When AgInSe2 (I-42d) is measured, the formation enthalpy is -241.8 kJ/mol, or -0.6265 eV/atom. Within DFT (PBEsol), chalcopyrite AgInSe2 in I-42d is found to have an E$_{f}$ of -0.4 eV per atom.